First-principles data

## FeAlGaF9 [P3m1]
PBE+U results
remark: doubtful: it includes the strain energy of another functional's geometry
energy of mixing from FeAl2F9 and FeGa2F9 in the P-3m1 structure: 1.783 meV/atom